Calculated properties

crystal & symmetry & case & method & remark & result \\
\hline
RuTi & Pm-3m & Na migration by the vacancy mechanism, on Ru's site, paired with a vacancy of Ru & PBEsol on r2SCAN geometries & the same calculation in r2SCAN missed its lab check; an upper bound & activation energy of diffusion at a fixed vacancy concentration 3.92 eV \\
initially bare Si-Co-Si-trilayer-terminated CoSi$_2$(111) after adsorption of 8.2 S per nm² & - & reaction 1/2 S2(g) → S(surface), 1.10 nm² cell & RPBE//r2SCAN+rVV10 & not checked against measurements; a rebuilt layer, which a real surface needn't reach & mean energy of reaction for building up this coverage from zero -1.59 eV; coverage-averaged reaction energy, 3.6 nm⁻² → this coverage -1.63 eV \\
GaN (P63mc) with Sb on 2.78% of the N sites (1.2×10²¹ cm⁻³) & - & periodic array of neutral dopants, at the undoped r2SCAN lattice, no spin-orbit coupling & TASK on r2SCAN geometries & not checked against measurements & doping-induced shift of the lowest sublevel of the split valence band edge -0.158 eV; spectral weight w of the lowest-lying state split from the VB edge 76 %; doping-induced shift of the second-lowest VBM-derived level 1.203 eV; SW of the 2nd-lowest VBM sublevel 17 % \\
amorphous multicomponent oxide with In, Ga and Zn cations in a mole ratio of 1:1:2 & - & hydroxyl's O at an O vacancy holding two H (charge +2) & LAK on r2SCAN geometries & such values missed their lab check; a learned potential made the glass; some sites include a lasting rearrangement of the glass & ¹⁷O NMR quadrupolar coupling magnitude abs(C_Q), averaged over 8 sites 5.74 MHz; ¹⁷O C_Q magnitude (min of 8 sites) 4.22 MHz; maximum absolute nuclear quadrupole coupling constant C_Q of oxygen-17 among 8 sites 7.05 MHz; spread (1 s.d.) in the absolute value of the nuclear quadrupole coupling constant C_Q of ¹⁷O among 8 sites 1.04 MHz \\
decomposition of adsorbed AlH to Al and H adatoms over aluminum-terminated Ni$_2$Al$_3$(10$\bar{1}$1) & - & - & harmonic transition-state theory on rev-vdW-DF2 & this method missed its lab check on barriers & decadic logarithm of the forward rate coefficient in s⁻¹ at 200 °C 8.2; decadic logarithm of the forward rate coefficient in s⁻¹ at 300 °C 9.0; decadic logarithm of the forward rate coefficient in s⁻¹ at 400 °C 9.6; lg(k$_{rev}$/s⁻¹) at 300 °C, site-normalised, unit coverages 7.2 \\
α-cristobalite SiO$_2$(101) slab carrying 4.9 NH$_2$ per nm² of surface & - & adsorbed product of the step N-H* + AlMe2(OiPr) → N-AlMe(OiPr)* + CH4, coverage 0.61 per nm² & r2SCAN on r2SCAN+rVV10 geometries & one of several forms of this termination; the surface is metastable, as it has a lower form; the product may have lower forms & vacuum level (VL) shift due to the adsorbate, referenced to the adsorbate-free surface 0.59 eV \\
splitting of surface-bound CHOH into surface-bound COH and one hydrogen adatom on the molybdenum/silicon-terminated (110) face of tetragonal MoSi$_2$ & - & - & RPBE//rev-vdW-DF2 & - & E$_a$ from the adsorbed reactant 0.27 eV \\
p(2×2)-O/Ir(111) (0.25 ML, fcc hollow) & - & surface Ir atom (bonded to 9 Ir, and to Br of the adsorbate; 1.2 Å below the adsorbate-free surface's top heavy atom) beside adsorbed atomic Br, coverage 0.98 per nm² & r2SCAN ΔSCF on r2SCAN+rVV10 geometries & - & binding energy of the Ir 4f7/2 photoemission line (zero at the Fermi level, calibrated using one measured line) 60.50 eV; Ir 4f7/2 CLS relative to the substrate component -0.31 eV; initial-state contribution to the Ir 4f7/2 core-level shift relative to the substrate peak -0.36 eV; core-hole screening contribution to the Ir 4f7/2 BE shift relative to the substrate signal 0.05 eV \\
a-Si$_2$N$_2$O carrying 1.7 NH$_2$, 3.4 OH and 3.4 NH groups per square nanometre & - & B atom (bonded to 3 Cl, and to O of the surface) of intact adsorbed BCl3, coverage 0.85 per nm² & r2SCAN on r2SCAN+rVV10 geometries & one small patch, and a learned potential made the glass; the surface is metastable, as it has a lower form; a bond of the surface opens & Bader charge on B in the ground state 2.14 e; Bader atomic charge q(B) in the core-hole final state, hole charge counted 1.06 e; Bader electrons gained by the adsorbate upon core-hole creation (overestimates the charge transfer) 0.41 \\
regular Si–O bond near the SiO$_2$/4H-SiC interface on the polar faces, model 4 & - & 1.4 Å into the amorphous SiO2 from interface 1, the Si face, (0001), of 4H-SiC against SiO2, total charge 0, reaction: Si-O + H2 → Si-H + H-O & RPBE & one path at one site in one model; not checked against measurements & initial-state energy, E$_{IS}$, with the lone neutral site and H$_2$ in the gas phase as the energy zero 0.20 eV; ΔE$_{TS}$ vs. neutral site + H$_2$(g) 2.55 eV; energy of the final state with respect to the neutral site plus free H$_2$ 1.68 eV \\
Ga-Zn-O in the amorphous phase (Ga:Zn at. ratio 1:2) & - & O atom (bonded to 1 Ga and 2 Zn; 3.95 Å from the defect) at interstitial H (charge +1; as a hydroxyl; nearest metals Zn at 2.2 Å, Ga at 2.5 Å, Zn at 2.5 Å, Zn at 2.9 Å and Ga at 3.0 Å) & HSE06 on r2SCAN geometries & such values missed their lab check; a learned potential made the glass & C_Q(¹⁷O) 5.71 MHz \\
Ge$_4$Se$_3$S & No. 2 & Co$_\text{i}$, an ordered alloy & HSE06 hybrid DFT & - & nearest-neighbour Co–S distance, charge state +2 2.30 Å; nearest-neighbour Co–Ge distance, charge state +1 2.33 Å; nearest-neighbour Co–S distance, charge state 0 2.26 Å; nearest-neighbour Co–S distance, charge state -1 2.23 Å \\
4H-SiC(0001) with one OH on every top-layer Si atom & - & ordered monolayer of the aminosilane C14H16F17NSi (O-H* + R-SiMe2(NMe2) → O-SiMe2R* + HNMe2, R = 1H,1H,2H,2H-perfluorodecyl), 2.44 molecules per nm², 1 per cell & optB88-vdW on rev-vdW-DF2 geometries & this kind of calculation missed its lab check; on the hexagonally stacked one of this polytype's two terraces; such changes were mostly too negative; the uncoated slab has two close forms, which differ in work function & ΔWF upon coating (vacuum-level offset, band bending not included) 0.47 eV \\
elemental ruthenium & No. 194 & isolated 0.68 nm thick (11$\bar{2}$0) slab, 5 atomic layers, with 5 F atoms/nm² adsorbed in an ordered layer on the top face & r2SCAN meta-GGA & magnetic here, unlike the bulk, perhaps spuriously & adsorption height of F relative to the highest film atom 1.59 Å; shortest F–Ru adsorbate–substrate distance 2.10 Å \\
Si dangling bond (backed by two O and one Si) with added OH near the interface of SiO2 on Si(001) (model 2) & - & 0.9 Å into the amorphous SiO2 from interface 1 & r2SCAN meta-GGA & one site in one model; this method missed its lab check & O–H interatomic distance, q = 0 0.967 Å; harmonic-approximation O-H stretch wavenumber ν̃ at q = 0 3660 cm^-1; anharmonic O-H stretch LVM frequency, charge state 0 3433 cm^-1; harmonic O-D stretch wavenumber at charge state 0 2665 cm^-1; anharmonically corrected O-D stretch wavenumber for charge state 0 2544 cm^-1 \\
hydroxylated anatase TiO2(001), with 4.7 terminal OH per nm² & - & surface Ti atom (bonded to 4 O, and to O of the adsorbate; 1.6 Å below the adsorbate-free surface's top heavy atom) beside the adsorbed product of the step OH* + HCOOH → O2CH* + H2O, coverage 0.78 per nm² & PBEsol ΔSCF on r2SCAN+rVV10 geometries & the real surface's full reconstruction is left out; the product may have lower forms; less sure for a transition metal in a compound & Ti 2p3/2 CLS relative to the substrate component -0.33 eV \\
Ga-Zn-O in the amorphous phase (Ga:Zn at. ratio 5:1) & - & O atom (bonded to 3 Ga at 1.84 to 1.92 Å), defect-free, quenched sample 8 & r2SCAN with semicore states & such values missed their lab check; a learned potential made the glass & C_Q(¹⁷O) 5.18 MHz \\
niobium(III) nitride & No. 187 & vacancy-mediated migration of Be, on N's site, paired with a vacancy of N & PBEsol on r2SCAN geometries & not checked against measurements; activation energies built on it missed their lab check & migration barrier within the (001) plane 3.04 eV; upper bound on the migration barrier for three-dimensional diffusion 5.72 eV; highest saddle-point energy for solute jumps, relative to the most stable solute–vacancy pair 0.68 eV \\
gaseous GeMe3(NHMe) & - & name: trimethyl(methylamino)germane & G0W0@ωB97X-D3(BJ)//ωB97X-D3(BJ) & - & vertical ionization energy from occupied level 1 (counted from the HOMO, degenerate levels as one) 8.6 eV; vertical ionization energy from occupied level 2 (counted from the HOMO, degenerate levels as one) 10.7 eV; vertical ionization energy from occupied level 3 (counted from the HOMO, degenerate levels as one) 11.6 eV; vertical ionization energy from occupied level 4 (counted from the HOMO, degenerate levels as one) 13.7 eV; vertical ionization energy from occupied level 5 (counted from the HOMO, degenerate levels as one) 13.9 eV; vertical ionization energy from occupied level 6 (counted from the HOMO, degenerate levels as one) 14.3 eV \\
aluminum trifluoride & - & Al primary knock-on atom (PKA), α-AlF3 structure, bonded to 6 F, 176-atom cell at 0 K, kicked along [-0.73 1 -0.27 0.68], 43° from pointing at a bonded neighbour, on a line that passes 0.8 Å from the F atom 3.6 Å ahead & r2SCAN molecular dynamics & not checked against measurements & stored energy of the relaxed damage for a recoil energy of 29.7 eV 6.52 eV \\
amorphous In-Ga oxide (In:Ga = 2:1) & - & In atom (with a share of the trapped electrons; neighbours O at 2.14, 2.15, 2.24, 2.37 and 2.50 Å; nearest metal In at 2.77 Å; 2.98 Å from the defect) at interstitial H (charge -1; as a hydroxyl; nearest metals Ga at 2.4 Å, In at 2.7 Å, In at 2.8 Å, Ga at 2.8 Å and In at 3.0 Å) & r2SCAN meta-GGA & a learned potential made the glass; it may ionize in a larger cell; metals trap two of the electrons, and in HSE06 such forms are almost never as stable as charge +1 & s-electron gain inside the atomic sphere vs. the same atom with no defect 0.09 \\
zinc-blende SiGe & No. 216 & Au$_\text{Si}$, an ordered alloy, charge -1, atom: Ge with 3 Si at 2.35 to 2.42 Å and 1 Au at 2.46 Å, 2.5 Å from the defect & r2SCAN meta-GGA & the ground state's spin is unsure & ground-state Bader charge of Ge -0.08 e; change in Ge Bader charge relative to the perfect crystal 0.27 e \\
In-Ga-O in the amorphous phase (In:Ga at. ratio 1:5) & - & O atom (bonded to 1 In and 2 Ga; 3.89 Å from the defect) at interstitial H (charge +1; as a hydroxyl; nearest metals Ga at 2.4 Å, In at 2.6 Å, Ga at 2.7 Å, Ga at 2.9 Å and Ga at 3.0 Å) & LAK on r2SCAN geometries & such values missed their lab check; a learned potential made the glass & C_Q(¹⁷O) 5.39 MHz \\
otherwise hydrogen-covered silicon (110) face & - & band of the Si-Si stretch of SiH3 bonded to Si (mixed with the Si-Si stretch of SiH2 bonded to two Si; motion of the slab's own bonds; one mode per cell) at the reacting site before the step Si2H5* → SiH* + SiH4(g) (at two bonded surface atoms (Si-Si2H5 and Si-H)), 1.3 nm² cell & rev-vdW-DF2 & less sure, as it couples to atoms that were held & harmonic frequency 398 cm^-1 \\